SrAuAs (P-6m2, #187), +1.2% biaxial strain parallel to (0001) by HSE06 → calculated energy band gap 0.00 eV
fergusonite LaNbO4 (C2/c), +1.5% shear strain between [100] and [010] by r2SCAN+D3(BJ)-ATM+SOC → CBM effective mass 1.29 m₀